ωB97M-V//ωB97X-D3(BJ) predicts that formation of the O⁺ fragment ion from gaseous MoOF⁺ by neutral loss of MoF (remark: not checked against measurements) has a reaction energy for dissociation at 0 K of 11.71 eV.
ωB97M-V//ωB97X-D3(BJ) predicts that the gas-phase dissociation CF3NF2⁻ (much stretched) → NF2CF2⁻ (rearranged) + F (parent molecule: pentafluoromethylamine) (remark: not checked against measurements) has a reaction energy for dissociation at 0 K of 1.73 eV.
optB88-vdW//rev-vdW-DF2 predicts that CH3CCHCCH3 adsorbed on Co/Si-terminated CoSi2(110) (remark: the same calculation in rev-vdW-DF2 missed its lab check) has a reaction energy of formation from gaseous CH₄ and gaseous H₂ of 3.38 eV.
HSE06 predicts that Pt on Si's site in beta-Si3N4 (P63/m) (charge -3, spin 1/2, about C1 symmetry, nucleus: N with 3 Si at 1.72 to 1.77 Å, 3.13 Å from the atom with the most spin) has an isotropic ¹⁴N hfcc of 7.29 MHz, a dipolar hyperfine coupling T of ¹⁴N (A∥ = A_iso + 2T) of 1.58 MHz, an e²Qq/h (¹⁴N) of -2.27 MHz, an asymmetry parameter of the electric-field-gradient (EFG) tensor of 0.20, a Voronoi spin population of the atom of 0.038 electrons and a spin-up minus spin-down s occupation in the atom's PAW sphere of 0.003 electrons.
LAK + Landauer transport predicts that the C54 TiSi2(001) / 7.7 O atoms per nm² / bcc Mo(110) junction (bottom layer first, surface-cell ratio 4:11, at most 2% strain, each crystal's close-packed direction rotated by 13° relative to that of the one below, lattice parameters ordered a < b < c) (remark: the same calculation in r2SCAN missed its lab check on sharp joins of pure metals; an idealized interface; a lower structure may exist) has a specific resistance of 3.48 fΩ m², an average reflection probability for electrons incident from the lower TiSi₂ of 61.6 %, a mean electron reflection probability for incidence from the upper Mo of 81.3 % and a Landauer–Büttiker conductance per unit area of 0.2054 ×10¹⁵ S/m².
LDA predicts that wurtzite GaN with Sb on 4.17% of the cation sites (stress-free, one quasi-random Ga46Sb2N48 cell, single domain) (remark: not checked against measurements) has a piezoelectric tensor element e31 of -0.38 C m⁻², a piezoelectric tensor element e15 of -0.27 C m⁻² and a substrate-clamped piezoelectric coefficient (e31,f) of -0.45 C m⁻².
r2SCAN+rVV10 gives Ta_2/α-Al₂O₃(0001) (clean surface) (minimum-energy configuration found, non-reacted with the surface) (remark: this method missed its lab check) a binding energy per atom relative to isolated adatoms (positive = bound) of 0.90 eV, a detachment energy of one atom to an isolated adatom of 1.79 eV, an E/atom above the bulk metal of 3.61 eV and an Eb/n relative to isolated gas-phase atoms (positive = bound) of 4.70 eV.
binary-encounter-Bethe (BEB) theory on Hartree-Fock orbitals with an ωB97M-V threshold gives gaseous AlMe3(NHMe2) (name: (dimethylamine)trimethylaluminium) (remark: not checked against measurements) a total ionisation cross section σ_ion for 70 eV electrons of 20.5 Å², a total ionisation cross section σ_ion for 100 eV electrons of 19.8 Å², a total ionisation cross section σ_ion for 200 eV electrons of 15.4 Å², a total ionisation cross section σ_ion for 500 eV electrons of 8.89 Å² and a total ionisation cross section σ_ion for 1000 eV electrons of 5.35 Å².
rev-vdW-DF2 predicts that an ordered monolayer of the carboxylic acid C11H5F17O2 (R-COOH → RCOO* + H*, R = 1H,1H,2H,2H-perfluorodecyl, H* on a surface anion) on unfunctionalized Cu₂O(111) (packing density 2.15 molecules/nm², 2 per supercell) (remark: a non-stoichiometric surface may be more stable; protons moved, so the layer isn't quite the equation's product; includes a rearrangement of the surface) has a number of gauche torsions along the tails, Ng of 0 per cell, an average number of bonds formed with the substrate of 1 per molecule and a mean O_ads–Cu_surf bond length of 1.87 Å.
r2SCAN-D4//ωB97X-D3(BJ) predicts that the gas-phase dissociative electron attachment e⁻ + Al(CH2SiMe3)Cl2 → AlCl2 + CH2SiMe3⁻ (remark: not checked against measurements) has a 0 K thermochemical threshold energy of 2.70 eV.
transition-state theory on rev-vdW-DF2//r2SCAN+rVV10 predicts that the reaction O-H* + HfI4 → O-HfI3* + HI at a full inhibitor layer of bis(dimethylamino)dimethylsilane (bound by SiMe2(NMe2)2 + H* → SiC4H12N* + C2H7N; 2.1 per nm²) on amorphous SiO₂ film surface with an areal OH density of 4.1/nm² (at a gas pressure of 10 Pa, in a 1.45 nm² simulation cell) (remark: not checked against measurements; one patch of a glass that a learned potential made; the slab has a lower form; with estimated vibrations) has an Arrhenius activation energy at 250 °C, relative to the adsorbed state of 0.49 eV, a log k (base 10, k in s⁻¹) for the surface reaction from the adsorbed state at 250 °C of 8.4, a log10 kr (reverse reaction, kr in s⁻¹) at 250 °C of 10.7 and a log10 of the fraction of impinging molecules that react at 250 °C of -7.5.
r²SCAN predicts that a silicon-on-hafnium substitution neighboring an interstitial nitrogen atom in baddeleyite-type HfO₂ (charge -1, at a 4-fold site of O, C1 symmetry, local vibrational mode: the 3rd highest of 4, mainly a stretch of O-Si) (remark: its lab check passed, but had no case like this) has a harm. freq. of 897 cm-1 and a harmonic frequency with the defect's ²⁸Si replaced by ³⁰Si of 893 cm-1.
r2SCAN-D4//ωB97X-D3(BJ) gives the gas-phase ion-pair formation e⁻ + AuMe(NH3) → AuMe⁻ + NH3⁺ + e⁻ (remark: not checked against measurements) a 0 K thermochemical threshold energy of 10.53 eV.
optB88-vdW//rev-vdW-DF2 gives scission of surface-bound Ru(PF₂)(PF₃) into surface-bound Ru(PF₃) and PF₂ on Ru(0001) (remark: the same calculation in rev-vdW-DF2 missed its lab check) a transition-state energy relative to the adsorbed reactant of 0.76 eV.
r2SCAN on r2SCAN+rVV10 geometries predicts that the reaction Al-O + H2O → Al-OH + H-O of one molecule with one Al-O bond in MgAl₂O₄ (amorphous) (one bond chosen for a low-lying TS, d(Al–O) = 1.83 Å, ∠Al–O–Al = 112° and 131° from this bond, 4 O on the attacked Al, 3 Al on the leaving O) (remark: barely checked against measurements; a learned potential made the glass; other bonds change too; probably about 0.2 eV too low, to judge by coupled cluster on molecules; the search is unsure in glasses with a metal) has a reaction barrier measured from the molecule's most stable state beside the bond of 0.08 eV.
ωB97M-V//ωB97X-D3(BJ) gives the gas-phase EI fragmentation pathway Mo(C₂H₄)(CO)₂ + e⁻ → [Mo(CO)₂]⁺ + C₂H₄ + 2e⁻ (remark: not checked against measurements) a 0 K thermochemical threshold energy of 8.49 eV.
r²SCAN gives N trapped at a vacancy in cubic Pt (Fm3̄m) (remark: not checked against measurements; run without spin, though r2SCAN would give the crystal moments; a site further from the vacancy may bind it more) a log10 of the vacancy concentration per host atom required to trap 50% of the N at 100 °C of -2.4, a log10 of the vacancy concentration per host atom required to trap 50% of the N at 400 °C of -1.8 and a log10 of the vacancy concentration per host atom required to trap 50% of the N at 800 °C of -1.6.
PBEsol ΔSCF on r2SCAN+rVV10 geometries predicts that a C atom (in CF; bonded to F, and to 2 Ru of the surface) of reacted CF2 (split into CF (on Ru) and F (on Al)) on clean (110)-oriented RuAl surface (coverage 1.00 × 10¹⁴ cm⁻²) (remark: not checked against measurements; other products may be lower) has a ΔBE(C 1s) vs. C bonded to 2 F in gas-phase CF₂, after adding the work function Φ of the adsorbate-free surface of -7.66 eV.
RPBE gives titanium cluster (n = 4) on a bare theta-phase TaN(0001) substrate with an tantalum-terminated surface (not reacted with the substrate) (remark: the same calculation in r2SCAN+rVV10 missed its lab check) an energy of the heaped or upright form less the flat-lying form of 2.21 eV.
PBEsol + non-self-consistent spin-orbit coupling on rescaled r2SCAN geometries predicts that a free-standing 0.51 nm thick (10-10) film of hexagonal WC (P6̄m2) ([0001] transport at 300 K, 4 atomic planes, top and bottom surfaces differ, upper one terminated by C) (remark: not checked against measurements; functionals differ widely on its moments; run without spin, though it may be magnetic) has a conductance per unit width in the ballistic limit (Fermi energy shifted by -0.2 eV) of 7.51 G₀/nm, a conductance per unit width in the ballistic limit (Fermi energy shifted by -0.1 eV) of 7.85 G₀/nm, a conductance per unit width in the ballistic limit (Fermi energy shifted by +0.1 eV) of 7.36 G₀/nm and a conductance per unit width in the ballistic limit (Fermi energy shifted by +0.2 eV) of 6.94 G₀/nm.
rev-vdW-DF2 predicts that the reaction Si(CH3)(OC(CH3)(CHC(CH3)(O)))* → acac* + SiCH3* on Mo(110) (acac: acetylacetonate) (remark: this method missed its lab check) has a transition-state energy relative to the adsorbed reactant of 0.03 eV.
LAK ΔSCF on r2SCAN geometries predicts that an In atom (neighbours O at 2.10, 2.11, 2.13 and 2.31 Å; H at 1.82 and 2.29 Å; nearest metal In at 3.17 Å; 1.82 Å from the defect) at an O vacancy holding two H (charge 0; as two H on metals; the missing O was bonded to 3 In and 1 Zn; nearest metals In at 2.1 Å, In at 2.1 Å, In at 2.1 Å, In at 3.3 Å and In at 3.8 Å) in amorphous In-Ga-Zn oxide (In:Ga:Zn = 4:1:1) (remark: not checked against measurements; a learned potential made the glass; includes a lasting rearrangement of the glass) has a XPS chemical shift ΔEb of the In 3d level relative to its mean in the defect-free film of -0.03 eV.
r2SCAN+rVV10 predicts that zinc blende GaN with Mg on 33.3% of the cation sites and Ta on 16.7% of the cation sites (stress-free, one quasi-random Ga24Mg16Ta8N48 cell) (remark: not checked against measurements) has an energy difference from the wurtzite phase, E − E_wurtzite of 62.5 meV per formula unit.
r2SCAN with semicore states predicts that a Zn atom (bonded to 4 O at 1.89 to 2.11 Å) (the 2nd highest in coupling of 3 such) in amorphous InGaZnO4 (cooled at 270 K/ps) (defect-free, quenched sample 8) (remark: such values missed their lab check; a learned potential made the glass) has a C_Q(⁶⁷Zn) of 29.1 MHz.
r²SCAN predicts that ZrGe2 (Cmcm) (r2SCAN structure, axes c < a < b) has an average Fermi velocity of 6.41 ×10⁵ m/s.
ωB97M-V//ωB97X-D3(BJ) predicts that the gas-phase EI fragmentation pathway HfH₃(SH) + e⁻ → [HfH₃]⁺ + SH + 2e⁻ (remark: not checked against measurements) has a 0 K thermochemical threshold energy of 11.64 eV.
rev-vdW-DF2 predicts that Ti(NH₃)Br(ad) → Ti(HBr)(NH₂)(ad) on TiN(100) (N/Ti-terminated) (remark: this method puts whole depositions too far uphill) has an energy of reaction with all species adsorbed separately of 1.47 eV.
B2GP-PLYP-D3(BJ)//ωB97X-D3(BJ) gives the gas-phase dissociative electron attachment e⁻ + MoCl3(OiPr) → MoCl3 + OiPr⁻ (remark: not checked against measurements) a 0 K thermochemical threshold energy of 1.85 eV.
B3LYP-D4/C-PCM with no outer waters predicts that [Au(NH₃)₃(H₂O)]³⁺(aq) (square-planar geometry, singlet state) has an O-H bond distance (most positive H) of 0.979 Å, a zero-point vibrational energy of 382.4 kJ/mol and a number of atoms coordinated to Au of 4.
r²SCAN gives tetragonal (P42/nmc) ZrO2 with Y on 6.25% of the cation sites, Ti on 3.12% of the cation sites and compensating vacancies on 1.56% of the O sites (stress-free, one quasi-random Zr29Y2TiO63 cell) (remark: not checked against measurements) a calculated energy gap (counting any defect levels) of 4.05 eV.
PBE0-D3(BJ)//ωB97X-D3(BJ) gives NCO⁻ formation from Zn(NCO)₂ by gas-phase DEA with loss of neutral Zn(NCO) (remark: not checked against measurements) a 0 K thermochemical threshold energy of 0.91 eV.
PBEsol predicts that polar orthorhombic Hf₀.₅Zr₀.₅O₂ with Ce substituting for 25% of the cations (cell relaxed to zero stress, single Hf₁₂Zr₁₂Ce₈O₆₄ SQS, all units switched together via the tetragonal structure) (remark: the same calculation in r2SCAN+rVV10 missed its lab check; real films switch at far lower fields) has an Ec (intrinsic, max. path slope, forward) of 4.4 MV/cm and an intrinsic coercive field for backward switching, from the steepest slope of the energy path of 4.1 MV/cm.